Q: What does vdW-DF-C09 give for Pb2Se3S (Fmm2, #42)?
A: The E_f is -0.41 eV per atom.

Q: What does DFT-HSE06 give for Ga2Al2Te3Se3 (Cm, #8) (using the Ga2Al2Te3S3 cell parameters)?
A: The calculated bandgap energy is 1.65 eV.

Q: What does OFR2 give for Ta5W (C2/m)?
A: The D(E) averaged from about 0.2 eV below to about 0.2 eV above EF is 1.117 states/eV per atom.

Q: What does MS0 give for SrAs3 (strontium triarsenide) (C2/m, #12) (remark: doubtful: it includes the strain energy of another functional's geometry)?
A: The E_f is -0.68 eV per atom.

Q: What does LDA+SOC give for BaCaAg2As2 (P-3m1, #164) (+2% biaxial strain in (11-20), no Poisson relaxation)?
A: The energy relative to the unstrained structure is 7.833 meV atom⁻¹ and the average in-plane stress (tensile positive) is 2.597 GPa.

Task: estimate the DFT-HSE06 result for PbAl2Si2O8 (P-3, #147).
Answer: E_f -2.77 eV per atom

Task: estimate the SCAN result for Ca2ZnSi (Amm2, #38).
Answer: atomic volume 25.0 A^3/atom

Q: What does DFT-PBEsol give for elpasolite Cs2NaLuBr6 (Fm-3m, #225)?
A: The atomic volume is 34.6 A^3/atom.

Task: estimate the MACE-MPA-0+D3(BJ) (machine-learned potential) result for Ba2GaSbO6 (Fm-3m).
Answer: E_f -2.43 eV per atom

Q: What does PET-OMAD-S (machine-learned potential) give for Mg3BN3 (magnesium boronitride) (P4/mmm, #123) ([001] axis strained uniaxially by -1%)?
A: The energy relative to the unstrained structure is 0.823 meV atom⁻¹ and the tension-positive uniaxial stress is -2.396 GPa.

Task: estimate the MACE-MPA-0 (machine-learned potential) result for orthorhombic zinc silicon nitride.
Answer: atomic volume 10.6 A^3/atom

Task: estimate the SCAN+rVV10 result for Ba2SrWO6 (C2/m, #12).
Answer: E_f -3.08 eV per atom